Q: What does PET-MAD-S 1.6 (machine-learned potential) give for Cu5Sb (space group C2/m)?
A: The lowest optical phonon at the zone centre (negative if imaginary) is 73.72 cm⁻¹.

Q: What does r2SCAN give for ZrV2C2 (space group R-3m)?
A: The lowest optical phonon at the zone centre (negative if imaginary) is 138.2 cm⁻¹.

Task: estimate the GFN1-xTB (tight binding) result for ZrPt8 (space group I4/mmm).
Answer: lowest optical phonon at the zone centre (negative if imaginary) 71.11 cm⁻¹

Task: estimate the GAM result for Cu3Au-type VPt3 (-1.5% [001] uniaxial strain).
Answer: lowest optical phonon at the zone centre (negative if imaginary) 125.5 cm⁻¹